| Compound | Case | Functional | Remark | Result |
|---|---|---|---|---|
| B-O bond breaking by aqueous HF etchant in a B(OH)2-OSi(OH)3 cluster model of BSG (borosilicate glass) | microsolvated by 2 extra waters, 1 mol/L etchant, associative route | ωB97M-V/C-PCM//B3LYP-D4 | this method missed its lab check | Gibbs energy change ΔG for forming the prereaction complex from the separated reactants at 25 °C 24.1 kJ mol⁻¹; ΔG at 25 °C from the separated reactants to the first transition state (B–F bond formation with hydrogen transfer) 62.4 kJ mol⁻¹; G(first intermediate, adduct) − G(separated reactants) at 25 °C 37.3 kJ mol⁻¹; ΔG(separated reactants → adduct Int2) at 25 °C 36.8 kJ mol⁻¹; Gibbs energy ΔG of the B–O bond-breaking transition state TS3 at 25 °C referenced to infinitely separated reactants 44.3 kJ mol⁻¹; ΔG of the product complex vs. separated reactants (25 °C) 14.2 kJ mol⁻¹ |
| water attack on cluster-modeled MoO3 (MoO2(OH)-OMoO2OH) with Mo-O bond rupture in aqueous solution | 1 further explicit water, in pure water, hydrolysis | r2SCAN-D4/SMD//B3LYP-D4 | this method missed its lab check; includes the metal's uptake of water; the metal may hold too few waters; forms with a further bridge, which can be much lower, were left out | Gibbs energy change ΔG for forming the prereaction complex from the separated reactants at 25 °C -6.4 kJ mol⁻¹; Gibbs energy of the transition state relative to the separated reactants (Mo-O breaks and 2 H transfers, 25 °C) 17.9 kJ/mol; ΔG of the product complex vs. separated reactants (25 °C) 8.9 kJ mol⁻¹ |
| the aqueous oxidation of the Si-H bond of Si(OSiH3)2(SiH3)-H (a cluster model of silicon's native oxide) by H2SO5 | 3 further explicit waters, etchant at 1 mol/L, its parts already together, multistep oxidation | r2SCAN-D4/SMD//B3LYP-D4 | this method missed its lab check | Gibbs energy change ΔG for forming the prereaction complex from the separated reactants at 25 °C 31.5 kJ mol⁻¹; free energy of activation from the separated reactants to the first transition state at 25 °C (Si–O bond formation with 3 hydrogen transfers) 83.0 kJ mol⁻¹; free-energy barrier height of TS2 vs. free reactants (H–O made, Si–H and O–O broken, 3 H transferred), 25 °C 73.4 kJ mol⁻¹; ΔG of the product complex vs. separated reactants (25 °C) -433.2 kJ mol⁻¹ |
| the aqueous oxidation of the Si-B bond of SiH2(OH)-BH3⁻ (a cluster model of boron-doped silicon) by H2SO5 | 3 further explicit waters, etchant at 1 mol/L, its parts already together, multistep oxidation | ωB97M-V/C-PCM//B3LYP-D4 | this method missed its lab check | Gibbs energy change ΔG for forming the prereaction complex from the separated reactants at 25 °C -4.1 kJ mol⁻¹; G_rel of the first TS (H transfer) at 25 °C, referenced to the free reactants 52.3 kJ mol⁻¹; IM1 Gibbs energy minus the sum of the isolated reactant Gibbs energies (bond unbroken, T = 25 °C) -32.9 kJ mol⁻¹; G_rel of the second TS (H transfer and Si–O bond formation, 25 °C, zero at the isolated reactants) -14.7 kJ mol⁻¹; ΔG(separated reactants → adduct Int2) at 25 °C -13.0 kJ mol⁻¹; Gibbs energy ΔG at 25 °C of the third intermediate (an adduct) referenced to infinitely separated reactants -21.2 kJ mol⁻¹ |